Calculated properties

Q: What does r2SCAN give for MgSc3Ni2 (101) in P4/mmm (thickness t = 9.1 Å)?
A: The surface energy γ is 1.6 J m-2.